[MgCl(H2O)5]+ (solvent: water), octahedral structure, 2S + 1 = 1 by B3LYP-D4/C-PCM with no outer waters -> bond length from Mg to Cl 2.430 Å, shortest bond length from Mg to water 2.101 Å, longest bond length from Mg to water 2.115 Å